Calculated properties

SevenNet-l3i5 (machine-learned potential) gives HfV3CN3 (Amm2, orthorhombic) a lowest zone-center optical phonon frequency (negative if imaginary) of 64.98 cm⁻¹.

r²SCAN gives thortveitite-type indium germanate (C2/m, monoclinic) ([100]–[010] shear strain: +2.4%) a theoretical band gap E_g of 2.74 eV. As measured, unstrained In2Ge2O7 (C2/m) has a band gap of 4.43 eV.